LAK on r2SCAN geometries predicts that a Zn atom (bonded to 4 O; 3.56 Å from the defect) at an O vacancy holding one H (charge +1; as H on metal; the missing O was bonded to 4 Zn; nearest metals Zn at 1.9 Å, Zn at 2.0 Å, Zn at 2.2 Å, Zn at 2.3 Å and Zn at 2.7 Å) in amorphous ternary oxide containing indium and zinc in a mole ratio of 1 to 5 (remark: such values missed their lab check; a learned potential made the glass) has a quadrupole coupling C_Q of ⁶⁷Zn of 17.4 MHz.
r²SCAN gives osmium diffusion via vacancies in RuSi (space group No. 221) (starting from Os_Si + V_Si, lowest-energy pair with Os moved to the Ru site) (remark: not checked against measurements; activation energies built on it missed their lab check) a migration barrier (in all three dimensions) of 2.13 eV and a top of the highest hop in which the guest moves (above the lowest guest-vacancy pair) of 2.13 eV.